- Au2Sn [I4/mmm], 119Sn Mössbauer spectrum: r²SCAN Sn Mössbauer isomer shift with respect to CaSnO3 or SnO2 2.35 mm/s, tin quadrupole splitting Δ 1.52 mm/s, electric field gradient (EFG) Vzz at tin nuclei -18.3 ×10²¹ V/m², ηQ(Sn) 0.00